DFT results

With optB88-vdW//rev-vdW-DF2, we obtain for Mo(CO)2 adsorbed on Mo/Si-terminated tetragonal MoSi2(110) (remark: the same calculation in rev-vdW-DF2 missed its lab check) a formation energy (reference phases: Mo(s), CH4(g), H2O(g), H2(g)) of 2.76 eV. With PBEsol ΔSCF on r2SCAN+rVV10 geometries, we obtain for an N atom (bonded to 3 F, and to Hf of the surface) of intact adsorbed NF3 on hydroxyl-covered monoclinic HfO2(-111) with OH densities of 2.3 nm⁻² (terminal) and 2.3 nm⁻² (bridging) (coverage 0.76 × 10¹⁴ cm⁻²) (remark: its lab check passed, but had no case like this; at best metastable, as a reacted form is lower; less sure, as electrons probably drifted into a level that the hole pulls down) a N 1s binding energy (referenced to the vacuum level of the adsorbate-free surface, calibrated to one measured line) of 412.24 eV. Calculations on an isolated pair of neutral Sc and Hg atoms (lowest electronic state found, relative to the separate atoms) with scalar-relativistic Hartree-Fock (remark: not checked against measurements) yield an interaction energy ΔE_int at 0.3 Å of 9506.6 eV, an interaction energy ΔE_int at 0.35 Å of 6385.2 eV, an interaction energy ΔE_int at 0.4 Å of 4394.1 eV, an interaction energy ΔE_int at 0.45 Å of 3103.9 eV, an interaction energy ΔE_int at 0.5 Å of 2256.8 eV and an interaction energy ΔE_int at 0.6 Å of 1270.9 eV. Calculations on HfIrSn [P-62m, #189] (r2SCAN-relaxed structure) with hybrid DFT (HSE06) yield a ballistic-limit conductance per cross-sectional area, current crossing the (0001) plane of 0.387 ×10¹⁵ S/m², a ballistic-limit conductance per cross-sectional area, current crossing the (10-10) plane of 0.0447 ×10¹⁵ S/m², a ballistic-limit conductance per cross-sectional area, current crossing the (11-20) plane of 0.0447 ×10¹⁵ S/m² and a ballistic-limit conductance per cross-sectional area, current crossing the (10-11) plane of 0.335 ×10¹⁵ S/m². Calculations on an extra Li atom in porous OSG (SiCOH) with CH3:Si = 2:3 (net charge 0, mean of per-cell minimum-energy sites) with PBEsol on r2SCAN geometries (remark: not checked against measurements; the glass is a bond-switching model) yield a solution energy with respect to elemental bulk Li of 1.03 eV and an E_sol (ref. free Li atom) of -0.65 eV. With r2SCAN+rVV10, we obtain for single Y atom on S-deficient freestanding monolayer 1H-WS2, two neighbouring S atoms removed from the top surface (remark: not checked against measurements) a through-layer migration barrier for an atom landing on the upper face, relative to its landing site of 5.94 eV and a penetration barrier from below, relative to the landing site of 3.45 eV. With DFT (r2SCAN), we obtain for interfacial In in the Cu(111)/TaN(111) coincidence cell (rocksalt TaN terminated by Ta) (most energetically favourable site, 1 impurity atom per 0.72 nm², cell matching 13:9, misorientation 13.9°, strain on TaN -2.3%/-2.3%) (remark: an idealized interface, with no sites tried inside the TaN; the partner has distorted) a shortest In–Cu interatomic distance involving the solute of 2.62 angstrom, a q_Bader of the In solute of 0.39 e and an In solute Voronoi volume of 12.9 Å3. Calculations on the gas-phase dissociative electron attachment e⁻ + ZrMeF3 → ZrF3⁻ + CH3 with B2GP-PLYP-D3(BJ)//ωB97X-D3(BJ) (remark: not checked against measurements) yield a thermochemical onset at 0 K of 2.10 eV. Calculations on the gas-phase reaction Pt(CH3)3Cp → Pt(CH3)Cp + C2H6 with transition-state theory on ωB97M(2)//PBE0-D3(BJ) with Lindemann falloff (remark: the same calculation in ωB97M-V missed its lab check on main-group rates) yield a lg(k/s⁻¹) at 300 °C in 100 Pa of N2 of -5.7. With transition-state theory on rev-vdW-DF2//r2SCAN+rVV10, we obtain for the reaction MoCl5 → MoCl4* + Cl* at a full inhibitor layer of diethyl disulfide (bound by Et2S2 → 2 C2H5S*; 2.6 per nm²) on bare Mo(110) (1.54 nm² cell, gas at 10 Pa) (remark: not checked against measurements; an upper limit; the adsorbed precursor is ionized, so this holds only at about one per cell; the inhibitors move aside, over an unknown barrier; with estimated vibrations) a log10 of the net rate per site in s⁻¹ at 250 °C, ignoring competing reactions of 4.1, a log10 of the net rate per site in s⁻¹ at 400 °C, ignoring competing reactions of 4.1 and a log10 of the net rate per site in s⁻¹ at 550 °C, ignoring competing reactions of 4.0. Calculations on an In atom (bonded to 6 O; 3.22 Å from the defect) at interstitial H (charge -1; as H on metal; nearest metals Zn at 1.6 Å, In at 2.3 Å, In at 2.5 Å, Zn at 2.8 Å and In at 3.1 Å) in amorphous indium zinc oxide with an atomic In:Zn ratio of 1:2 with DFT (r2SCAN) (remark: not checked against measurements; a learned potential made the glass; the structure isn't a minimum in HSE06; usually not the lowest form at this charge; includes a lasting rearrangement of the glass; without the cell's charged background, about 0.2 eV higher per unit of positive charge; with the core hole its sign may differ) yield an initial-state contribution to the In 1s binding energy shift from the average over In atoms in the defect-free film of -0.31 eV and a change in the atom's initial-state In 1s binding energy on introducing the defect of -0.34 eV. With DFT (r2SCAN), we obtain for Hg on Ga's site in InGaZnO4 [P2/m] (with its cations ordered, net spin 0 μB at charge +1 and 1 μB at charge 0) (remark: one charge would lose its carrier to a band) a mass-weighted atomic displacement between the relaxed +1 and 0 charge states of 1.02 amu^½ Å and a maximum atomic displacement between charge states +1 and 0 of 0.08 angstrom. Calculations on adsorbed cyclo[CH2CH2CHCHCH] on the Si-terminated IrSi(011) surface (axes b < a < c) with rev-vdW-DF2 yield a d(C_ads–Ir_surf), shortest of 2.22 angstrom, a d(C_ads–Si_surf), shortest of 1.90 angstrom and a longest C-C bond length in the adsorbate of 1.56 angstrom. Calculations on the band of the symmetric C-H stretch of CH3 bonded to Si (9 modes per cell) on SiO2 (amorphous, surface OSiMe3: 2.1 nm⁻², surface OH: 2.1 nm⁻²) (cell area 1.5 nm²) with rev-vdW-DF2 (remark: one small patch, and a learned potential made the glass) yield a bond length averaged over the stretching bonds of 1.103 angstrom. With r2SCAN on HSE06 geometries, we obtain for the point defect N_Si in β-silicon nitride (charge 0, spin 1/2, about C1 symmetry, nucleus: Si with 4 N at 1.71 to 1.85 Å, 2.99 Å from the atom with the most spin) a spin-up minus spin-down electron count in the atom's Voronoi cell of 0.011 electrons. With DFT (r2SCAN), we obtain for the fluorine-on-oxygen substitutional defect in amorphous indium-gallium-zinc oxide (In:Ga:Zn molar ratio of 4:1:1) (charge -1, as a fluoride ion, with two electrons trapped near it, with F bonded to Zn at 2.25 Å, In at 2.31 Å, In at 2.34 Å, In at 2.55 Å) (remark: a learned potential made the glass; in a larger cell the conduction band may take its electrons) an ω_max of the defect (harmonic, host fixed) of 249 cm^-1 and a Bader charge on that F atom of -0.81 e. Calculations on rutile-structured TiO2 with 2 lutetium substituted for titanium and 1 missing oxygen atom per 12 formula units (lowest arrangement found, stress-free, space group Pm, the ideal rutile cell's axes a ≤ b, single domain at 0 K and fixed strain) with DFT (PBEsol) (remark: the same calculation in r2SCAN+rVV10 missed its lab check; the rutile cell can't hold a distortion that may lower it; the cell is polar, so this may be a frozen ferroelectric's response; undoped rutile TiO2 comes out much too soft) yield an εr along c between E = −1 and +1 MV/cm of 56.8, an induced polarization P_ind at E = 1 MV/cm (along c, stiffer polarity) of 4.37 μC/cm2, an electrostatic energy density stored under a c-axis field of 1 MV/cm in the stiffer sense of 2.14 J/cm³, a field-induced polarisation along c at 1 MV/cm, softer sense of 5.52 μC/cm2 and a stored energy density W at E = 1 MV/cm (E ∥ c, softer sense) of 2.91 J/cm³. Calculations on a C atom (bonded to 2 H and 2 C; one of 2 alike) of intact adsorbed (benzene)(1,3-cyclohexadiene)ruthenium on bare (110) face of RuAl (coverage 1.00 × 10¹⁴ cm⁻²) with r2SCAN ΔSCF on r2SCAN+rVV10 geometries (remark: its lab check passed, but had no case like this; partly dissociated, with a bond stretched by over 18%; at best metastable, as a reacted form is lower; the hole is probably overscreened in this small cell; a charge-transfer final state, so the main line may lie higher) yield a C 1s core-level binding energy relative to EF (calibrated against one experimental peak) of 285.46 eV. With ωB97M(2)//PBE0-D3(BJ), we obtain for the gas-phase reaction Nb(NtBu)(NEt2)3 → Nb(NtBu)H(NEt2)2 + EtN=CHMe (remark: not checked against measurements; the saddle lies below the separated products) a one-step activation enthalpy at 298 K of 160.4 kJ mol⁻¹. Calculations on the point defect O_N in silicon carbodiimide nitride (Si2CN4) [Aea2, #41] (site 8b, first coordination shell 1 × C, average site–C distance 1.21 Å) with DD-RSH-CAM yield an O–C nearest-neighbour bond length for charge +1 of 1.19 angstrom, an O off-site displacement, q = +1 of 0.05 angstrom, an O–C nearest-neighbour bond length for charge 0 of 1.31 angstrom, an O off-site displacement, q = 0 of 0.12 angstrom, an O–C nearest-neighbour bond length for charge -1 of 1.36 angstrom and an O off-site displacement, q = -1 of 0.36 angstrom. With rev-vdW-DF2//r2SCAN+rVV10, we obtain for the etch step (*Ge)2(*GeH)GeF + HF(g) + NH3(g) → (*Ge)(*GeH)GeF2 + *GeH + NH3(g) (HF breaking the Ge-Ge back bond, with NH3 as the proton's relay) on H/Ge(100)-(2×1) with H-Ge-Ge-H dimers (1.28 nm² surface cell) (remark: not checked against measurements) a simultaneous adsorption energy of both reactant molecules (below zero when bound) of -1.19 eV, a ΔE_rxn with reactants and products at infinite separation of 0.09 eV, a reaction energy ΔEr (free reactants to adsorbed products, desorption excluded) of -0.23 eV and an energy required to desorb the volatile reaction product of 0.31 eV. Calculations on gaseous SeH(NMe2) (name: (dimethylamido)hydridoselenium) with binary-encounter-Bethe (BEB) theory on Hartree-Fock orbitals with an ωB97M-V threshold (remark: not checked against measurements) yield an electron collisional ionisation rate coefficient in a Maxwellian plasma with kT_e = 2 eV of 4.5e-16 m³/s, an electron collisional ionisation rate coefficient in a Maxwellian plasma with kT_e = 3 eV of 3.1e-15 m³/s, an electron collisional ionisation rate coefficient in a Maxwellian plasma with kT_e = 5 eV of 1.8e-14 m³/s and an electron collisional ionisation rate coefficient in a Maxwellian plasma with kT_e = 10 eV of 8.8e-14 m³/s. With ωB97M-V//r2SCAN+rVV10, we obtain for the reaction O-H* + Hf(NEtMe)4 → O-Hf(NEtMe)3* + HNEtMe (first ligand exchange) on hydroxylated α-Al2O3(0001) with 15.3 bridging OH/nm² (1.37 nm² surface cell) (remark: r2SCAN+rVV10 missed its lab check on barriers) an activation barrier from the adsorbed state of 0.51 eV, a transition-state energy relative to the separated reactants of -0.84 eV and a ΔE‡_rev (adsorbed products) of 0.04 eV. With PBEsol on rescaled r2SCAN geometries, we obtain for the Ti-S pair (Ti on Al's site and S off-centre on a vacant Al site) in Al [Fm-3m] (108-site supercell) (remark: not checked against measurements; takes r2SCAN's k-mesh correction, which is too large for this functional; may include binding to the vacancy beside S; the interaction reaches far, so further shells and periodic images may matter; only an order of magnitude, with no vibrational entropy) a log₁₀ Keq for the pairing reaction X + Y ⇌ XY at 100 °C (dilute limit, concentrations normalized per host atom) of 3.9 and a log₁₀ Keq for the pairing reaction X + Y ⇌ XY at 400 °C (dilute limit, concentrations normalized per host atom) of 2.6. With r2SCAN+rVV10, we obtain for initially clean rutile SnO2(110) with 3.1 adsorbed HCl molecules per nm² (1.29 nm² surface cell) (remark: from a provisional projection; sensitive to the slab's thickness) a bond-averaged Cl-Sn ICOHP for added Cl atoms with Sn coordination number 1 of -5.03 eV and an ICOBI bond index of the Cl–Sn bonds, averaged over added Cl with Sn coordination number 1 of 0.67. Calculations on the gas-phase dissociative ionization e⁻ + Si(vinyl)3 → Si(vinyl)2⁺ + C2H3 + 2 e⁻ with CCSD(T)//ωB97X-D3(BJ) (remark: not checked against measurements) yield a thermochemical onset at 0 K of 10.72 eV. Calculations on the reaction Ti(CH3CH(CH2)CH3)I3* + H* → TiI3* + CH3CH(CH3)CH3* on Al-terminated γ-TiAl(110) with rev-vdW-DF2 (remark: a lower path, on which other bonds change too, may exist) yield a Ti–C distance in the transition state, breaking bond of 3.85 angstrom, a C···H distance in the TS geometry (bond making) of 1.55 angstrom, a rigid-slab imaginary frequency at the first-order saddle point, given as a positive number of 1362 cm^-1, a net Bader charge of the adsorbate at the transition state of -1.51 e and a ZPE difference between transition state and initial state of -0.07 eV. With rev-vdW-DF2//r2SCAN+rVV10, we obtain for SiMe3(NMe2) adsorbed on fluorinated rutile TiO2(110), with 5.2 terminal F and 5.2 bridging F per nm² (non-dissociative adsorption, θ = 0.87 nm⁻²) (remark: not checked against measurements; the gap nearly closes, so it's sensitive to the cell and method; depends on the slab's thickness; the surface is metastable, as it has a lower form) a binding energy to the surface (negative if bound) of -0.90 eV. Calculations on an isolated neutral Ne–Os atom pair (lowest electronic state found, relative to the separated-atom limit) with scalar-relativistic CCSD(T) (remark: not checked against measurements) yield an interaction energy ΔE_int at 0.25 Å of 7266.6 eV, an interaction energy ΔE_int at 0.3 Å of 4651.3 eV, an interaction energy ΔE_int at 0.6 Å of 604.2 eV, an interaction energy ΔE_int at 0.7 Å of 342.3 eV and an interaction energy ΔE_int at 0.8 Å of 204.9 eV. With r2SCAN-D4//ωB97X-D3(BJ), we obtain for the gas-phase ion-pair formation e⁻ + Ru(MeCp)(NH2) → Ru(MeCp)⁺ + NH2⁻ + e⁻ (remark: not checked against measurements) a thermochemical onset at 0 K of 9.02 eV. With HSE06 on r2SCAN geometries, we obtain for an O atom (neighbours Ga at 1.83 Å (which has 4 O), Ga at 1.85 Å (4 O), Zn at 1.99 Å (4 O); 3.11 Å from the defect) at an O vacancy (charge +2; the missing O was bonded to 3 Ga; nearest metals Ga at 2.5 Å, Ga at 2.6 Å, Ga at 2.8 Å, Zn at 3.5 Å and Ga at 3.6 Å) in a-InGaZnO (In:Ga:Zn = 1:2:1) (remark: such values missed their lab check; a learned potential made the glass; includes a lasting rearrangement of the glass) an electric quadrupole coupling constant C_Q of the O-17 nucleus of 5.53 MHz and an asymmetry parameter of the nuclear quadrupole interaction of 0.34. Calculations on an extra Ru atom in amorphous Nb2O5 (charge 0, mean over cells' lowest sites) with DFT (r2SCAN) (remark: not checked against measurements; a learned potential made the glass; the glass settled further in some cells) yield a solution energy with respect to elemental bulk Ru of 1.81 eV and an E_sol (ref. free Ru atom) of -4.46 eV.